Calculated properties

[DFT-PBEsol] Si4CGe3 in P-4m2, Sn substituting for Ge (site 1 of 2), 1 in 12: energy of substitution = 1.0 eV
[PET-OMat-S (machine-learned potential)] Ba₂Sc₂O₅ in Pbam, Sr on the Ba site, 1 of 8 replaced: energy of substitution = -0.1 eV